DFT results

| Compound | Symmetry | System | Functional | Remark | ⁷⁷Se isotropic hyperfine constant a_iso [MHz] | Anisotropic ⁷⁷Se hyperfine coupling constant b (A∥ = a + 2b) [MHz] |
|---|---|---|---|---|---|---|
| diamond cubic Si | Fd-3m | Pt on Si's site next to Se on Si's site, charge 0, spin 1, about C3v symmetry, nucleus: Se with 3 Si at 2.42 Å and 1 Pt at 2.50 Å, part of the defect, 2.5 Å from the atom with the most spin | DD-PBE0 on HSE06 geometries | the ground state is unsure; sensitive to the k-mesh; rough, as it's sensitive to the k-mesh; the isotropic part lacks core polarization | -25.5 | -2.31 |